Simulation summary

Ca₃GaIn, (001) surface slab, ~8 Å thick ({110} of the parent tetragonal lattice), outermost Ca replaced by Li / HSE06 / calculated bandgap 0.0 eV